When ZnLi [Pm-3m, no. 221] is calculated with DFT-PBEsol, the DOS within ~0.2 eV of E<sub>F</sub> is 0.305 states/eV per atom, the average v<sub>F</sub> is 10.55 10⁵ m/s, the VRH shear modulus G is 19.86 GPa, the Hill-averaged Young's modulus is 51.24 GPa, the elastic constant C<sub>11</sub> is 45.08 GPa and the elastic constant C<sub>12</sub> is 38.50 GPa.